At the Pollmann-Büttner model on r2SCAN+rVV10, with the ions' screening level, SnTiO4 (Cmm2) shows a direct excitonic binding energy corrected for screening by lattice polarization of 0.0346 eV and a direct-exciton radius r_exc including lattice polarization of 7.2 Å.

At the Pollmann-Büttner model on r2SCAN+rVV10, with the ions' screening level, mullite-type Al4Bi2O9 shows a direct excitonic binding energy corrected for screening by lattice polarization of 0.1334 eV and a direct-exciton radius r_exc including lattice polarization of 5.3 Å.

At the Pollmann-Büttner model on r2SCAN+rVV10, with the ions' screening level, NbTl3Se4 (I-43m) shows a direct excitonic binding energy corrected for screening by lattice polarization of 0.0546 eV and a direct-exciton radius r_exc including lattice polarization of 9.6 Å.

At the Pollmann-Büttner model on r2SCAN+rVV10, with the ions' screening level, Ga2Li2GeS6 (Fdd2) shows a direct excitonic binding energy corrected for screening by lattice polarization of 0.1328 eV and a direct-exciton radius r_exc including lattice polarization of 6.9 Å.

At the Pollmann-Büttner model on r2SCAN+rVV10, with the ions' screening level, HgMg4S5 (R3m) shows a direct excitonic binding energy corrected for screening by lattice polarization of 0.0673 eV and a direct-exciton radius r_exc including lattice polarization of 13.9 Å.

According to Pollmann-Büttner model on r2SCAN+rVV10, with the ions' screening, rock salt barium oxide (Fm-3m) has a direct excitonic binding energy corrected for screening by lattice polarization of 0.0375 eV and a direct-exciton radius r_exc including lattice polarization of 7.9 Å.

According to Pollmann-Büttner model on r2SCAN+rVV10, with the ions' screening, wolframite-type scandium tantalate (P2/c) has a direct excitonic binding energy corrected for screening by lattice polarization of 0.1635 eV and a direct-exciton radius r_exc including lattice polarization of 3.3 Å.

According to Pollmann-Büttner model on r2SCAN+rVV10, with the ions' screening, Ba3Sn2O7 (I4/mmm) has a direct excitonic binding energy corrected for screening by lattice polarization of 0.0525 eV and a direct-exciton radius r_exc including lattice polarization of 9.3 Å.